| Compound | Space group | Case | Functional | Remark | Result |
|---|---|---|---|---|---|
| monoclinic Pd2Cu2Sn intermetallic | C2/m | (010) surface, t_film = 8.0 Å | r2SCAN+SOC | - | density of states within about 0.2 eV of the Fermi level 0.434 states/eV per atom |
| tetragonal Cu2Ge (copper germanide) | P4/nmm | (100) surface, t_film = 9.2 Å | rMS-RPBEl | - | density of states within about 0.2 eV of the Fermi level 0.476 states/eV per atom |
| orthorhombic Ta3Mo intermetallic | Imma | - | PBEsol | - | density of states within about 0.2 eV of the Fermi level 1.009 states/eV per atom |
| rhombohedral LaIrNi2 intermetallic | R3m | (11-20) surface, t_film = 4.2 Å | rMS-RPBEl | - | density of states within about 0.2 eV of the Fermi level 1.222 states/eV per atom |
| Mg2TiAu3 | P4/mmm | (101) surface, 12.0 Å film | MS-PBEl | - | density of states within about 0.2 eV of the Fermi level 0.530 states/eV per atom; spin polarisation near the Fermi level 14.86 %; largest spin moment on one atom 0.968 μB |
| monoclinic V5Mo2 intermetallic | C2/m | - | r2SCAN+SOC | - | density of states within about 0.2 eV of the Fermi level 1.147 states/eV per atom |
| cubic Sn | Pa-3 | (110) surface, t_film = 8.5 Å | HSE06 | - | density of states within about 0.2 eV of the Fermi level 0.447 states/eV per atom |
| hexagonal Sc6MnAs2 (scandium manganese arsenide) | P-62m | (10-10) surface, t_film = 18.7 Å | r²SCAN | - | density of states within about 0.2 eV of the Fermi level 0.732 states/eV per atom |
| rhombohedral MoPd3 intermetallic | R-3m | (11-20) surface, t_film = 11.0 Å | r²SCAN | - | density of states within about 0.2 eV of the Fermi level 0.923 states/eV per atom |
| Mg2Pd4In3 | P-3m1 | (11-20) surface, 9.1 Å film | r2SCAN+SOC | - | density of states within about 0.2 eV of the Fermi level 0.382 states/eV per atom |
| Fe3SnGe (iron tin germanide) | - | (10-11) slab, thickness: approx. 8 Å, indexing: ordered cell, substitution: Os for outermost Fe | BLYP | - | density of states within about 0.2 eV of the Fermi level 0.668 states/eV per atom; spin polarisation near the Fermi level 4.42 %; largest spin moment on one atom 2.032 μB |
| tetragonal HfTaC2 (hafnium tantalum carbide) | P4/nmm | (101) surface, t_film = 9.0 Å | PBEsol | - | density of states within about 0.2 eV of the Fermi level 0.235 states/eV per atom |
| trigonal Ta2Nb intermetallic | P-3m1 | (10-10) surface, t_film = 4.0 Å | WC | - | density of states within about 0.2 eV of the Fermi level 1.696 states/eV per atom |
| ZrAuIn | P63/mmc | (11-20) surface, 9.6 Å film | PBEsol | - | density of states within about 0.2 eV of the Fermi level 0.594 states/eV per atom |
| orthorhombic Nb3Ru intermetallic | Immm | (010) surface, t_film = 9.0 Å | optPBE-vdW | - | density of states within about 0.2 eV of the Fermi level 0.897 states/eV per atom |
| monoclinic TiCoNi4Al4 intermetallic | Cm | (010) surface, t_film = 6.1 Å | mBEEF | - | density of states within about 0.2 eV of the Fermi level 0.661 states/eV per atom |
| orthorhombic Ag2CuZn3 intermetallic | Cmmm | (010) surface, t_film = 19.0 Å | PBEsol | - | density of states within about 0.2 eV of the Fermi level 0.265 states/eV per atom |
| tetragonal Ba4CaAg intermetallic | P4/mmm | (110) surface, t_film = 5.8 Å | WC | - | density of states within about 0.2 eV of the Fermi level 1.062 states/eV per atom |
| orthorhombic NiGe | Pnma | (110) surface, 4.3 Å film | r²SCAN | - | density of states within about 0.2 eV of the Fermi level 0.700 states/eV per atom |
| tetragonal Y5Te (yttrium telluride) | P4/mmm | (110) surface, t_film = 5.4 Å | r2SCAN+D3(BJ) | - | density of states within about 0.2 eV of the Fermi level 1.299 states/eV per atom |
| tetragonal MgSc5Ir4 intermetallic | P4/mmm | (110) surface, t_film = 8.9 Å | HSEsol | - | density of states within about 0.2 eV of the Fermi level 0.575 states/eV per atom |
| ScNiAl4 | P21/m | (110) surface, 3.8 Å film | HSE06 | doubtful | density of states within about 0.2 eV of the Fermi level 0.470 states/eV per atom |
| tetragonal CaRh2Al2 intermetallic | P4/mbm | - | BEEF-vdW | - | density of states within about 0.2 eV of the Fermi level 0.323 states/eV per atom |
| cubic MgHfNiZn intermetallic | F-43m | (110) surface, t_film = 6.7 Å | r²SCAN | - | density of states within about 0.2 eV of the Fermi level 0.722 states/eV per atom |